η-Ta₂N₃ (013) | r²SCAN | surface energy: 1.6 J/m^2
Ag2CdSiS4 (space group Pmn21), interstitial C | r2SCAN, against HSE06's band edges | donor level below the CBM: 1.88 eV | defect acceptor level above the valence band edge: 1.67 eV | depth of the deepest CTL from the closest band edge: 0.53 eV
SnCdSbAs (space group Cc) | HSE06+D3 | theoretical minimum vertical gap between the valence and conduction bands: 0.37 eV | theoretical band-gap energy (incl. SOC): 0.22 eV | D_calc: 5.92 g/cm3 | energy above the lowest-energy combination of other phases: 27 meV/atom
WVSe₂S₂ (space group P-6m2) | r²SCAN | D_calc: 6.25 g/cm3 | energy above the lowest-energy combination of other phases: 23 meV/atom | cohesion energy: 4.79 eV per atom
Sn₃O₄ (space group P2₁/c) | r²SCAN | G: 28 GPa | elastic modulus (E): 65 GPa
Mo₅Bi₁₄O₃₆ (space group C2), gallium interstitial defect | the study of a defect (r2SCAN, against HSE06's band edges, with one trapped carrier's self-interaction removed) | mid-gap defect formation energy in the most favourable chemical-potential limit: 0.96 eV | interstitial formation energy at mid-gap (elemental reference): -1.03 eV
rock salt MgS, substitutional silver impurity at the magnesium site | the study of a defect (r2SCAN, along one configuration coordinate) | defect luminescence FWHM at 300 K: 0.45 eV | Huang-Rhys factor of the defect: 16.3
ZrLi₂N₂ (space group P-3m1), neutral nitrogen monovacancy, N-rich | r2SCAN+rVV10 | energy of formation: 4.6 eV